Simulation summary

We ran DFT (PBEsol) on a nanosheet of WMoSe4 (+3% in-plane biaxial strain) and found that its ionization energy is 5.40 eV.
We ran rev-vdW-DF2 on a sheet of AlN (-0.8% biaxial strain in its plane) and found that its ionization energy is 5.48 eV.
When a nanosheet of Bi2SeTe2 (+2% in-plane uniaxial strain perpendicular to the shortest lattice vector) is calculated with HSE06@PBE (remark: doubtful), the ionization energy is 6.23 eV.
We ran optB88-vdW on a nanosheet of Mo2SeTe3 (+1% in-plane uniaxial strain perpendicular to the shortest lattice vector) (remark: doubtful) and found that its ionization energy is 5.07 eV.